r2SCAN+rVV10 predicts that monoclinic CoNbO4 (space group C2/m) has a computed VBM–CBM gap of 1.16 eV.